formula  space group  system  method  E − E(Cm order, 25% unlike pairs) [meV/atom]
TaNb2P3  Cm  Cm order with 50% unlike pairs  PET-OMat-S (machine-learned potential)  0.675